With PBE barriers and bonds in kinetic Monte Carlo, we obtain for the Pd(100) surface kept at 355 K and dosed with silver at 15 ML/s a log10 of the number of islands per cm² of 12.76 and a fraction of the seed layer still exposed at 1 ML of 11.5 %.
Calculations on hexagonal LaRh₃B₂ (space group P6/mmm) with r2SCAN+rVV10 yield a ΔHf of -0.73 eV per atom.
With HSE06, we obtain for tetragonal KAuH₂ (space group P4/mmm) a calculated Eg of 1.30 eV.
With r2SCAN, we obtain for hexagonal ReSiB₂P₃ (space group P6₃mc) an average volume per atom of 13.5 A^3/atom.
Calculations on orthorhombic Mo₃S₆Br₂ (space group Amm2) with r2SCAN+D4 yield a ρ of 4.11 g/cm³ and a signed distance to the hull of all other phases (positive above) of 70 meV/atom.
Calculations on orthorhombic ScNbSb (space group Cmcm) with r2SCAN+rVV10 yield a ΔHf of -0.70 eV per atom.
With HSE06, we obtain for orthorhombic Al₂TeSe₂ (space group Cmc2₁) a calculated Eg of 2.62 eV.
With HSE06, we obtain for tetragonal Ca₄Bi₂Se (space group I4̄2d) a calculated direct band gap of 1.39 eV.
Calculations on WS₂ containing 10^20.45 Nb atoms/cm³, grown at 1100 °C and anion richness 0.8 (0 = anion-poor, 1 = anion-rich) with VASP (PBEsol with hybrid band edges) (remark: in holes, at the solubility limit) yield a common logarithm of the doping limit per cubic centimetre of 20.50.
With LDA, we obtain for tetragonal PrCoGa₃ (space group I4mm) a ρ of 7.80 g/cm³ and a DOS at EF of 0.78 per eV per atom.
Calculations on GaAs–GaSb alloy (6% GaSb) doped with Be to 10^19.28 cm⁻³ and grown at 550 °C at anion share 0.7 with our DFT code (r2SCAN) yield a log₁₀ of the free-hole density nh in cm⁻³ of 19.28, a log10 of the compensating charge density in e/cm³ of 12.45 and a supersaturation Δμ of -0.369 eV.
With r2SCAN+rVV10, we obtain for the (111) facet of L12 ScAl₃ a workfunction of 4.42 eV.